DFT results

When a (011) slab of TiTa2C3 (space group Immm, No. 71) (top layer C, then Ta, C and Ta) is calculated with r2SCAN, the work function is 5.29 eV. We ran DD-RSH-CAM on interstitial Rh (Rh_i) in ScRhF6 (space group R-3, No. 148) (remark: further charges may be stable) and found that its charge-state transition level (0/-1) referenced to the VBM is 7.71 eV and its charge-state transition level (0/-1) under the CBM is 0.50 eV.